NaLiIr2O4 (P2/m); DFT-PBE; length of lattice vector a 5.192 Å; length of lattice vector b 3.224 Å; c 5.587 Å; density 9.104 g/cm3; average distance from each atom to its closest neighbor 2.157 Å; conventional unit cell angle β 111.1 deg
Ta2SiS2, sheet; DFT-PBEsol; length of lattice vector a 3.500 Å; average distance from each atom to its closest neighbor 2.498 Å; thickness between the outermost atoms 5.880 Å
tetragonal K2AuInI6 (P4/mmm, No. 123); DFT-PBE; length of lattice vector a 5.920 Å; c 12.02 Å; density 4.540 g/cm3; average distance from each atom to its closest neighbor 3.149 Å
rhombohedral Zn3GeO4 (R3m, No. 160); r²SCAN+rVV10; length of lattice vector a 3.291 Å; c 30.87 Å; density 5.726 g/cm3; average distance from each atom to its closest neighbor 1.966 Å; d_min(Ge–first shell) 1.932 Å; d_max from Ge to its first coordination shell 2.004 Å
orthorhombic Ta2AsP (Imm2, No. 44), -2.25% biaxial strain parallel to (001); DFT-PBE; length of lattice vector a 3.303 Å; length of lattice vector b 3.343 Å; c 11.87 Å; density 11.85 g/cm3; average distance from each atom to its closest neighbor 2.539 Å; d_min(As–first shell) 2.584 Å
orthorhombic MgW (Cmmm, No. 65); DFT-PBEsol; length of lattice vector a 3.344 Å; length of lattice vector b 4.233 Å; c 4.700 Å; density 10.39 g/cm3; average distance from each atom to its closest neighbor 2.697 Å; d_min(Mg–first shell) 2.697 Å
trigonal Mo2SSe3 (P3m1, No. 156), +2% biaxial strain parallel to (0001); r²SCAN+D3(BJ); length of lattice vector a 3.332 Å; c 12.72 Å; density 6.254 g/cm3; average distance from each atom to its closest neighbor 2.501 Å; d_min(S–first shell) 2.433 Å; d_max from S to its first coordination shell 2.433 Å
trigonal GaAlSeS (P3m1, No. 156), -1.2% biaxial strain parallel to (0001); PBE+D3(BJ); length of lattice vector a 3.614 Å; c 15.94 Å; density 3.826 g/cm3; average distance from each atom to its closest neighbor 2.383 Å; d_min(Se–first shell) 2.422 Å; d_max from Se to its first coordination shell 2.434 Å